{"formula": "CdZn₆S₇", "sg": "R3m", "xc": "r2SCAN+rVV10+SOC", "remark": "doubtful: it includes the strain energy of another functional's geometry", "ΔH_f [eV atom⁻¹]": -0.99}
{"formula": "Li₂Zn", "sg": "Cmcm", "xc": "r2SCAN meta-GGA", "ΔH_f [eV atom⁻¹]": -0.13}
{"formula": "La₃Y₃InGa₂Ge₃", "sg": "C2", "xc": "HSEsol+SOC", "atomic volume [Å^3/atom]": 25.5}
{"formula": "Sc₃SbSe₂Te₄", "sg": "R3m", "xc": "vdW-DF-cx", "remark": "doubtful: it includes the strain energy of another functional's geometry", "ΔH_f [eV atom⁻¹]": -1.12}
{"formula": "HfZrCSe", "sg": "R3m", "xc": "HSEsol+SOC", "calculated bandgap [eV]": 0.00}
{"formula": "Ti4PAsBiSb", "sg": "P2/m", "case": "+1.5% biaxial strain in the (001) plane", "xc": "HISS+SOC", "calculated bandgap [eV]": 0.00}
{"formula": "AgLa", "sg": "Pm3̄m", "xc": "HSE06 hybrid DFT", "DOS within ~0.2 eV of E_F [states/eV per atom]": 0.599, "average Fermi velocity [10⁵ m/s]": 7.124}
{"formula": "Fe₂CuAl₃", "sg": "P4/mmm", "case": "under uniaxial strain of -0.75% in the [110] direction", "xc": "DFT (PBEsol)", "magnetic moment [μB/atom]": 0.06}